1. UBiSb in P4/nmm: r²SCAN+rVV10 magnitude of C_Q(Sb) 153 MHz, highest-frequency Sb NQR line 42.7 MHz
2. tetragonal NaBH4 in P4_2/nmc: r²SCAN magnitude of C_Q(B) 0.0055 MHz, highest-frequency B NQR line 0.0028 MHz, electric field gradient V_zz at H 1.80 ×10²¹ V/m², EFG asymmetry (H) 0.01, magnitude of C_Q(H) 0.124 MHz, highest-frequency H NQR line 0.094 MHz
3. C12H16Br2N4NiO4 in P2_1/c: r²SCAN+rVV10 magnitude of C_Q(Br) 42.3 MHz, highest-frequency Br NQR line 23.2 MHz
4. SrAg8Zn4 in I4/mmm: r²SCAN magnitude of C_Q(Zn) 6.38 MHz, highest-frequency Zn NQR line 1.80 MHz
5. KCaAlTe3 in Cmcm: r²SCAN+rVV10 magnitude of C_Q(Ca) 1.57 MHz, highest-frequency Ca NQR line 0.335 MHz, electric field gradient V_zz at Al -2.40 ×10²¹ V/m², EFG asymmetry (Al) 0.53, magnitude of C_Q(Al) 8.49 MHz, highest-frequency Al NQR line 2.43 MHz
6. TaW2MnB4 in Pmm2: r²SCAN magnitude of C_Q(Mn) 13.5 MHz, highest-frequency Mn NQR line 3.69 MHz
7. Sc3NiAl5 in P-62m: r²SCAN magnitude of C_Q(Ni) 0.815 MHz, highest-frequency Ni NQR line 0.407 MHz
8. VNi4Ru in Cmcm: r²SCAN magnitude of C_Q(Ru) 42.5 MHz, highest-frequency Ru NQR line 12.7 MHz
9. Cs2Hg2ThS5 in P2/c: r²SCAN+rVV10 magnitude of C_Q(Th) 1044 MHz, highest-frequency Th NQR line 283 MHz
10. ScRuIn in I4mm: r²SCAN magnitude of C_Q(Ru) 105 MHz, highest-frequency Ru NQR line 31.6 MHz, electric field gradient V_zz at In -8.68 ×10²¹ V/m², EFG asymmetry (In) 0.00, magnitude of C_Q(In) 162 MHz, highest-frequency In NQR line 27.0 MHz
11. ScZr2Bi in Cmcm: r²SCAN magnitude of C_Q(Bi) 5.92 MHz, highest-frequency Bi NQR line 0.966 MHz
12. Sr2LaAu2 in P4/mbm: r²SCAN magnitude of C_Q(La) 26.8 MHz, highest-frequency La NQR line 5.74 MHz